Bi1 Sn1 (100) surface (#119), 12.4 Å film by PET-OMAD-S (machine-learned potential) => surface energy 0.3 J/m²